Calculated properties

Calculations on orthorhombic Ca₂Si in Pnma with SevenNet-0+D3(BJ) (machine-learned potential) yield a volume of 26 Å³ per atom. Calculations on a nanosheet of Sb₂SSeI₂ (in-plane ε_xx = ε_yy = +3%) with PBE+D3(BJ) yield a calculated smallest direct gap of 1.629 eV.